Simulation summary

At the PBEsol level, Zn substituting for Ga (10-fold site) in ScIr2Ga4 (R-3m) (1 in 16) shows a DOS near E$_{F}$ (about ±0.4 eV) of 0.457 states/eV per atom. At the HSE06 level, Ga$_{\mathrm{Ta}}$ in alpha-Ta$_{2}$C (P$\bar{3}$m1, #164) (x_Ga = 16.7%) shows a DOS near E$_{F}$ (about ±0.4 eV) of 0.300 states/eV per atom.